PBEsol gives InN2Sc (#166) a formation energy per atom of -0.95 eV per atom.